Calculated properties

Within r2SCAN, the AuCu3-type Sn3Y(100) surface (a half-occupied layer of Sn termination above YSn) is found to have an outer atoms move out from slab middle (Sn) of -0.05 Å.

the orthorhombic FeMnB2(001) surface (Amm2) (Mn termination above B) was studied in r2SCAN, where its work function equals 3.5 eV.

Co on Zn's site in ZnP2S6 (C2/c) was studied in r2SCAN with HSE06 band edges (remark: further charges may be stable), where its zero phonon line (hole capture at charge -1) equals 2.15 eV, its relaxation energy (hole capture at charge -1) equals 0.30 eV, its mean phonon energy (hole capture at charge -1) equals 44 meV, its lower bound on the Huang Rhys factor (hole capture at charge -1) equals 6.9, its classical barrier to nonradiative capture (hole capture at charge -1) equals 2.82 eV and its emission peak if radiative (hole capture at charge -1) equals 1.85 eV.

Within r2SCAN with HSE06 band edges, a P-for-C substitution in rhombohedral Al4C3 (Wyckoff position 3a at (0, 0, 0), chemical potentials most favourable to the defect) is found to have a formation energy with Fermi level at valence band top (charge +1) of -0.15 eV and a formation energy with Fermi level at valence band top (charge 0) of 1.93 eV.

Within r2SCAN+U, a random alloy of Y0.75Lu0.25VO3 (Pnma) is found to have a volume of 11 Å³ per atom.

A Si-for-Al substitution neighboring a Si-for-Al substitution in α-Al2O3 was studied in r2SCAN, where its metastable transition level above valence band (+2/+1) equals 5.98 eV, its metastable transition level above valence band (+1/0) equals 5.34 eV, its metastable transition level above valence band (0/-1) equals 5.71 eV and its metastable transition level above valence band (-1/-2) equals 5.63 eV.

Within r2SCAN, a dilute Sn solute in cubic Ir2Y2O7 (Fd-3m) (remark: it replaces Ir) is found to have a heat of solution at saturation of 0.34 eV and a change of volume of 4.6 Å³ per solute atom.

A vanadium self-interstitial in monoclinic ScVO8Se2 (P21/c) was studied in r2SCAN with HSE06 band edges, where its transition level above valence band (+2/+1) equals 2.53 eV, its transition level below conduction band (+2/+1) equals 1.42 eV, its transition level above valence band (+1/0) equals 2.62 eV, its transition level below conduction band (+1/0) equals 1.34 eV, its transition level above valence band (0/-1) equals 2.87 eV and its transition level below conduction band (0/-1) equals 1.09 eV.

Li on Hg's site in cinnabar (HgS) (P3221) (in the growth that favours it most) was studied in r2SCAN+rVV10 with HSE06 band edges (remark: further charges may be stable), where its formation energy with Fermi level at valence band top (charge +3) equals 1.15 eV, its formation energy with Fermi level at valence band top (charge +1) equals 0.75 eV, its formation energy with Fermi level at valence band top (charge 0) equals 1.15 eV and its formation energy with Fermi level at valence band top (charge -1) equals 1.56 eV.

Within r2SCAN with HSE06 band edges, a Eu-for-Zn substitution in thortveitite-type Zn2P2O7 is found to have a zero phonon line (hole capture at charge 0) of 3.36 eV, a relaxation energy (hole capture at charge 0) of 0.76 eV, a mean phonon energy (hole capture at charge 0) of 76 meV, a lower bound on the Huang Rhys factor (hole capture at charge 0) of 10.0, a classical barrier to nonradiative capture (hole capture at charge 0) of 2.24 eV and an emission peak if radiative (hole capture at charge 0) of 2.60 eV.

Within r2SCAN+rVV10, a random alloy of Cd0.629Mg0.371Te (F-43m) is found to have a mixing energy of 2.1 meV/atom, an interaction parameter of 0.018 eV per shared site, a density of 5.04 g/cm³ and a volume above Vegard's law of -0.1 %.

The (101) surface of BaInP (Pnma) (ending in Ba (out of BaP) over P (out of BaP) and Ba) was studied in r2SCAN+rVV10, where its outer atoms move out from slab middle (Ba) equals -0.11 Å.

Within r2SCAN with HSE06 band edges, a vacancy on the Ge sublattice in tetragonal ZnBeGe2As4 (I-42m) (growth conditions giving the lowest defect formation energy) is found to have a formation energy with Fermi level at valence band top (charge +2) of 2.18 eV, a formation energy with Fermi level at valence band top (charge +1) of 1.95 eV, a formation energy with Fermi level at valence band top (charge 0) of 1.65 eV and a formation energy with Fermi level at valence band top (charge -1) of 2.97 eV.

A neutral Nb vacancy in Ba2LaNbO6 (C2/m) (Nb-rich) was studied in r2SCAN, where its unrelaxed formation energy equals 18.59 eV and its change of net moment equals 1 μB.

Within r2SCAN+rVV10 with HSE06 band edges, a N-for-Te substitution in monoclinic In2Ag2TeSe3 (C2) (growth conditions giving the lowest defect formation energy) is found to have a formation energy with Fermi level at valence band top (charge 0) of 3.76 eV and a formation energy with Fermi level at valence band top (charge -1) of 3.81 eV.

the cubic Ru4CeP12(211) surface (Im-3) (a half-occupied layer of P termination above P, P, P and Ru2P2, from the bulk band edges) was studied in r2SCAN, where its electron affinity equals 4.8 eV.